Simulation summary

rhenium at the coincidence-lattice interface between the (001) faces of Mo and TiN (ground-state solute site, one solute per 0.79 nm² of interface, lattice-matched at 8:9 surface cells with a 45° twist, TiN strained by -0.7% and -0.7%) was studied in r²SCAN (remark: an idealized interface, with no sites tried inside the TiN), where its nearest Ti neighbour distance from the Re solute equals 2.48 Å, its nearest Mo neighbour distance from the Re solute equals 2.61 Å, its q_Bader of the Re solute equals -0.98 e and its rhenium solute atomic volume from Voronoi analysis equals 14.9 Å^3.